crystal; case; functional; remark; ¹⁷O quadrupole coupling constant (C_Q) [MHz]; asymmetry ηQ of the quadrupole coupling tensor
amorphous InGaZnO4 (cooled at 270 K/ps); "O atom (bonded to 1 In and 3 Zn; 3.49 Å from the defect) at an O vacancy holding one H (charge +1; as H on metal; the missing O was bonded to 2 In, 1 Ga and 1 Zn; nearest metals In at 2.0 Å, Zn at 2.2 Å, In at 2.8 Å, Ga at 3.3 Å and Ga at 3.5 Å)"; r2SCAN; "such values missed their lab check; a learned potential made the glass; includes a lasting rearrangement of the glass; the sign means little, as η is near 1"; -2.43; 0.99